Computed values

monoclinic HfO2 (P21/c), O-site C, 3-fold Hf-coordinated O site, mean distance 2.08 Å, total magnetic moment 0 μB for q = +4 and 1 μB for q = +3, metastable configuration for q = +3 by DFT-HSE06 (remark: it has rearranged away from the named sites; the host also self-traps holes; such barriers missed their lab check, and real ones can be far lower) → classical h⁺ capture barrier (CCD curve crossing, q_initial = +3) 0.35 eV, Marcus-theory energy barrier to hole capture, initial charge +3 0.49 eV
alpha-quartz SiO2 (P3221), interstitial O, net spin 1 μB at charge -1 and 0 μB at charge -2, in a metastable form at charge -1 by HISS (remark: such barriers missed their lab check, and real ones can be far lower) → classical barrier to electron trapping by the defect in charge state -1, from configuration-coordinate curves 0.26 eV, Marcus barrier height for electron trapping at the defect with charge -1 0.34 eV, Marcus-theory energy barrier to hole capture, initial charge -2 0.97 eV
InGaZnO4 (P2/m), Re on Ga's site, with its cations ordered, net spin 1 μB at charge +3 and 2 μB at charge +2 by DD-r2SCAN (remark: from an extrapolated curve; such barriers missed their lab check, and real ones can be far lower) → classical barrier to electron trapping by the defect in charge state +3, from configuration-coordinate curves 0.49 eV, classical h⁺ capture barrier (CCD curve crossing, q_initial = +2) 0.07 eV
sapphire (Al2O3), C at an interstitial site, overall spin moment 0 μB when the defect charge is +2, 1 μB when it is +1, metastable arrangement when it is +2 by HISS (remark: the same atoms are lower as another defect; one charge is never the lowest (negative U); from an extrapolated curve; such barriers missed their lab check, and real ones can be far lower) → classical barrier to electron trapping by the defect in charge state +2, from configuration-coordinate curves 0.04 eV
Si, complex formed by H at an interstitial site and the vacancy, overall spin moment 0 μB when the defect charge is +1, 1 μB when it is 0 by HISS (remark: the carrier changes its orbital on the way; from an extrapolated curve; such barriers missed their lab check, and real ones can be far lower) → classical barrier to electron trapping by the defect in charge state +1, from configuration-coordinate curves 1.37 eV
4H-SiC, Si-site Co, at the h site of Si, total magnetic moment 3 μ_B for q = 0 and 4 μ_B for q = -1, metastable configuration for q = 0 by DFT-r2SCAN (remark: the spin is unsure; a lower electronic state was found; such barriers missed their lab check, and real ones can be far lower) → classical barrier to electron trapping by the defect in charge state 0, from configuration-coordinate curves 1.68 eV, Marcus barrier height for electron trapping at the defect with charge 0 1.99 eV, Marcus-theory energy barrier to hole capture, initial charge -1 0.24 eV
monoclinic ZrO2, Zr-site Ge, overall spin moment 1 μB when the defect charge is +1, 0 μB when it is 0 by DFT-HSE06 (remark: the host also self-traps holes; from an extrapolated curve; such barriers missed their lab check, and real ones can be far lower) → classical h⁺ capture barrier (CCD curve crossing, q_initial = 0) 0.05 eV, Marcus-theory energy barrier to hole capture, initial charge 0 0.06 eV
bixbyite In2O3 (Ia-3), vacancy of O next to interstitial H, net spin 1 μB at charge +2 and 0 μB at charge +1, in a metastable form at charge +1 by DFT-r2SCAN (remark: one charge is never the lowest (negative U); the pair isn't bound at some charges; such barriers missed their lab check, and real ones can be far lower) → classical barrier to electron trapping by the defect in charge state +2, from configuration-coordinate curves 0.05 eV